DFT results

We ran SCAN on AlBP2 (P-4m2) (remark: doubtful: it includes the strain energy of another functional's geometry) and found that its energy of mixing from BP and AlP in the F-43m structure is 280.6 meV/atom.